{"formula": "α-cristobalite SiO2(101) surface with 4.9 single silanol groups per nm²", "case": "band of the torsion of CH3 bonded to C (mixed with the skeletal bend at N bonded to two C and Hf; 2 modes per cell) at the reacting site after the step O-H* + Hf(NEt2)4 → O-Hf(NEt2)3* + HNEt2, cell area 1.6 nm²", "xc": "GGA-PBEsol", "remark": "such values missed their lab check in r2SCAN+rVV10; the product may have lower forms; less sure, as it couples to atoms that were held", "intensity-weighted average harmonic wavenumber [cm⁻¹]": 297}